Calculated properties

TASK on r2SCAN+rVV10 geometries run on MoSe2 (2H polytype, P63/mmc) containing 6.7×10²⁰ C atoms per cm³ on 2.08% of its Se lattice sites, layered crystal in bulk form, neutral dopant superlattice, r2SCAN+rVV10 cell parameters of the undoped host, SOC excluded (remark: not checked against measurements) finished: separation above the conduction band edge of the valley at 0.25 of the way from K to H, undoped host = 0.033 eV, change on doping of the conduction-band valley energy at 0.25 from K to H relative to E_C = -0.020 eV, depth of the valence valley at K below the valence band edge in the undoped host = 0.329 eV, Δ depth of the K valence valley below the valence band edge, doped vs. undoped = -0.147 eV
LAK on r2SCAN+rVV10 geometries run on WSe2 (2H polytype, P63/mmc) containing 6.7×10²⁰ O atoms per cm³ on 2.08% of its Se lattice sites, layered crystal in bulk form, neutral dopant superlattice, r2SCAN+rVV10 cell parameters of the undoped host, SOC excluded (remark: not checked against measurements) finished: separation above the conduction band edge of the valley at 0.25 of the way from K to H, undoped host = 0.263 eV, change on doping of the conduction-band valley energy at 0.25 from K to H relative to E_C = -0.076 eV, depth of the valence valley at K below the valence band edge in the undoped host = 0.222 eV, Δ depth of the K valence valley below the valence band edge, doped vs. undoped = 0.065 eV
LAK on r2SCAN+rVV10 geometries run on Ti-substituted 2H-WSe2 (P63/mmc, 12.5% of the W sublattice, 2.0×10²¹ dopants/cm³), layered crystal in bulk form, neutral dopant superlattice, r2SCAN+rVV10 cell parameters of the undoped host, SOC excluded (remark: not checked against measurements; its carriers are neither clearly free nor bound) finished: separation above the conduction band edge of the valley at 0.25 of the way from K to H, undoped host = 0.263 eV, change on doping of the conduction-band valley energy at 0.25 from K to H relative to E_C = -0.016 eV, depth of the valence valley at K below the valence band edge in the undoped host = 0.223 eV
r2SCAN on r2SCAN+rVV10 geometries run on WSe2 (2H polytype, P63/mmc) containing 3.2×10²⁰ N atoms per cm³ on 1% of its Se lattice sites, layered crystal in bulk form, neutral dopant superlattice, r2SCAN+rVV10 cell parameters of the undoped host, SOC excluded (remark: not checked against measurements; its carriers are neither clearly free nor bound) finished: separation above the conduction band edge of the valley at 0.25 of the way from K to H, undoped host = 0.256 eV, change on doping of the conduction-band valley energy at 0.25 from K to H relative to E_C = -0.027 eV, depth of the valence valley at K below the valence band edge in the undoped host = 0.224 eV